one Pd atom on a free-standing trigonal-prismatic (1H) MoS2 monolayer with two adjacent S top-bottom pairs missing | RPBE on r2SCAN+rVV10 geometries (remark: not checked against measurements) | barrier to pass through the sheet from where it lands: 2.96 eV
one Ru atom on a free-standing trigonal-prismatic (1H) MoS2 monolayer with two adjacent S top-bottom pairs missing | r2SCAN+rVV10 (remark: not checked against measurements; assumes that the spin changes freely; leaving the opening costs more) | barrier to pass through the sheet from where it lands: 1.39 eV
one In atom on free-standing monolayer InSe with one Se vacancy in the upper face | rev-vdW-DF2 on r2SCAN+rVV10 geometries (remark: not checked against measurements) | barrier to pass through the sheet from where it lands (from above): 1.54 eV | barrier to pass through the sheet from where it lands (from below): 1.66 eV
single Mg atom on freestanding pristine hexagonal bilayer SiO2 | r2SCAN+rVV10 (remark: not checked against measurements) | barrier to pass through the sheet from where it lands: 1.32 eV